{"formula": "monoclinic Fe₂BaS₃", "sg": "#6", "xc": "r2SCAN and PBEsol+U", "C44 [GPa]": 22.3, "C55 [GPa]": 14.8, "C66 [GPa]": 21.8, "C15 [GPa]": 5.0, "C25 [GPa]": 2.5, "C35 [GPa]": 4.7}
{"formula": "triclinic BaCoS₂O₈", "sg": "#2", "xc": "r2SCAN+U", "maximum phonon frequency [1/cm]": 1269, "highest long-wavelength LO phonon frequency ωLO [1/cm]": 1269, "DOS-weighted average phonon frequency ωav [1/cm]": 476, "Debye temperature from the first moment of the phonon density of states [K]": 913, "maximum phonon gap width Δω_max [1/cm]": 311, "vibrational zero-point energy [meV per atom]": 88.5}
{"formula": "monoclinic TiK₂S₃", "sg": "#15", "xc": "r2SCAN+rVV10 and r2SCAN", "vibrational frequency with the highest IR intensity [1/cm]": 230, "IR intensity of the most intense mode [km/mol]": 1688, "sum of IR intensities [km/mol]": 2784, "wavenumber of the highest-lying longitudinal polar phonon [1/cm]": 501}
{"formula": "stillwellite-type PrGeBO₅", "sg": "#144", "xc": "DFT-r2SCAN", "C15 [GPa]": 0.1}
{"formula": "cubic Sc₅CuSe₈", "sg": "#216", "xc": "DFT-r2SCAN", "avg. on-site spring constant k of Cu [N/m]": 46, "avg. on-site spring constant k of Sc [N/m]": 123, "avg. on-site spring constant k of Se [N/m]": 107}
{"formula": "tetragonal Be(H₂PO₂)₂ (beryllium phosphinate)", "sg": "#92", "xc": "r2SCAN and r2SCAN+rVV10", "no": 1.575, "refractive index for light polarized along the c axis": 1.557}
{"formula": "CaFeSn2O6", "sg": "P42/nmc", "case": "at 300 K", "xc": "r2SCAN+U", "frequency at which the normalised accumulated lattice thermal conductivity for 100 nm crystallites reaches 50% [1/cm]": 83, "frequency at which the normalised accumulated lattice thermal conductivity for 100 nm crystallites reaches 90% [1/cm]": 318}
{"formula": "monoclinic NpNiBaO₆", "sg": "#5", "case": "at T = 300 K", "xc": "r2SCAN+U", "phonon frequency below which 50% of the heat is carried [1/cm]": 48, "phonon frequency below which 90% of the heat is carried [1/cm]": 140}
{"formula": "triclinic Li₄As₂O₇ (lithium diarsenate)", "sg": "#2", "xc": "DFT-r2SCAN", "vibrational frequency with the highest IR intensity [1/cm]": 409, "IR intensity of the most intense mode [km/mol]": 934, "sum of IR intensities [km/mol]": 6116, "wavenumber of the highest-lying longitudinal polar phonon [1/cm]": 956}
{"formula": "paracelsian (barium aluminum silicate)", "case": "at T = 300 K", "xc": "DFT-r2SCAN", "third-order force as a percentage of the second-order force for classical thermal displacements": 13, "percentage share of four-phonon interactions in the scattering of heat-conducting phonons": 8, "percentage of κ_lat carried by phonon coherences": 13}
{"formula": "monoclinic Mg₂Te₂O₇", "sg": "#8", "xc": "DFT-r2SCAN", "computed spin-orbit-corrected direct band-gap energy [eV]": 3.74}
{"formula": "rhombohedral ScP₂S₆", "sg": "#146", "case": "at T = 300 K", "xc": "r2SCAN+rVV10", "frequency at which the normalised accumulated lattice thermal conductivity for 100 nm crystallites reaches 50% [1/cm]": 50, "frequency at which the normalised accumulated lattice thermal conductivity for 100 nm crystallites reaches 90% [1/cm]": 108}
{"formula": "orthorhombic V₆Si₅", "sg": "#72", "xc": "DFT-r2SCAN", "percent expansion of the a axis for 1% volume expansion": 0.32, "percentage b-axis strain at 1% volumetric strain": 0.31, "percent change in lattice parameter c per 1% change in volume": 0.37}
{"formula": "orthorhombic GaRbH₂", "sg": "#62", "xc": "DFT-r2SCAN", "remark": "without LO-TO splitting", "highest phonon wavenumber at q = 0 (without LO–TO splitting) [1/cm]": 1593}
{"formula": "α-manganese(II) orthogermanate", "case": "at T = 600 K", "xc": "r2SCAN+U", "lattice thermal conductivity κL in the a direction [W/(m·K)]": 1.3, "lattice thermal conductivity along the b axis [W/(m·K)]": 2.4, "lattice thermal conductivity along [001] [W/(m·K)]": 2.5}
{"formula": "tetragonal Rh₂CaGe₂", "sg": "#139", "xc": "DFT-r2SCAN", "thermal expansion coefficient along the a axis at 300 K [ppm/K]": 9.8, "coefficient of linear thermal expansion (CLTE) parallel to b at 300 K [ppm/K]": 9.8, "axial thermal expansivity αc at 300 K [ppm/K]": 11.9}